HSE run on CaAg2GeF8 [Cmmm, no. 65], (0 1 0) surface, film thickness 3.8 Å finished: surface energy = 0.06 J/m²
GGA-PBEsol run on uranium silicide (USi) [Pnma, no. 62], (0 1 0) surface, film thickness 5.2 Å finished: surface energy = 1.48 J/m²
HSE run on CsTlTeSe2 [C2/m, no. 12], (0 0 1) surface, film thickness 9.0 Å (remark: doubtful: it includes the strain energy of another functional's geometry) finished: surface energy = 0.05 J/m²
HSE12s run on intermetallic SrAu2Ga2Sn [P-3m1, no. 164], (11-20) surface, film thickness 6.8 Å (remark: doubtful: it includes the strain energy of another functional's geometry) finished: surface energy = 0.63 J/m²
GGA-PBEsol run on titanium indium antimonide (Ti6InSb2) [P-62m, no. 189], (10-10) surface, film thickness 18.8 Å finished: surface energy = 1.78 J/m²
r²SCAN run on TaMnGe [P-62m], (10-10) surface, 22.2 Å film (remark: doubtful) finished: surface energy = 2.25 J/m²
r2SCAN+SOC run on intermetallic SrPd2Ga [P6_3/mmc, no. 194], (10-10) surface, film thickness 7.5 Å (remark: doubtful: it includes the strain energy of another functional's geometry) finished: surface energy = 1.19 J/m²
r²SCAN run on intermetallic BaZn2Al5 [Immm, no. 71], (1 0 0) surface, film thickness 4.2 Å finished: surface energy = 0.75 J/m²